Computed values

Within DFT-r2SCAN, the recoil ejection of SiH from the surface of hydrogen-terminated silicon (110) surface with one H on each topmost atom (recoil group: whole SiH, direction: outward normal, Si-Si bonds to surface: 3, depth of group's Si below highest atom: 1.22 Å, cell: 1.25 nm², temperature: 0 K) is found to have a mean length of its Si-Si bonds to the surface (before the kick) of 2.34 Å, a Si-H bond length within the group (before the kick) of 1.49 Å and a sum of Bader charges over the group's atoms prior to recoil of -0.07 e.
The recoil ejection of SiH2 from the surface of hydrogen-terminated Si0.5Ge0.5 (100)-(2×1) with singly capped dimer atoms, modified by adding 0.8 × 10¹⁴ cm⁻² of HCl (recoil group: whole SiH2, direction: outward normal, Si-Si bonds to surface: 2, depth of group's Si below highest atom: 1.84 Å, cell: 1.22 nm², temperature: 0 K) was studied in DFT-r2SCAN, where its mean length of its Si-Si bonds to the surface (before the kick) equals 2.35 Å, its mean Si-H bond length within the group (before the kick) equals 1.49 Å and its sum of Bader charges over the group's atoms prior to recoil equals 0.08 e.